compound & symmetry & system & functional & remark & metastable (-1/-2) thermodynamic transition level above the valence band edge [eV] \\
\hline
monoclinic HfO2 & P21/c & Hf vacancy & PBE0 & the host may rearrange around v_Hf(-1) & 2.49 \\